Compound & Symmetry & Case & Theory & Surface energy [J/m^2] \\
\hline
orthorhombic Lu₂Pt(010) slab & Pnma & 6.9 Å film & DFT-PBEsol & 1.39 \\
CoAg & P3m1 & (11-20) surface, 5.4 Å film & DFT-r2SCAN & 1.30 \\